Computed values

According to r2SCAN+rVV10, a single Ni adatom on Cu(110) has a distance to the nearest Cu atom (at its lowest site) of 2.31 Å, a height above the clean surface's outermost atom (at its lowest site) of 1.07 Å, a Bader charge (at its lowest site) of 0.00 e and a magnitude of its Hirshfeld spin moment (at its lowest site) of 0.90 μB.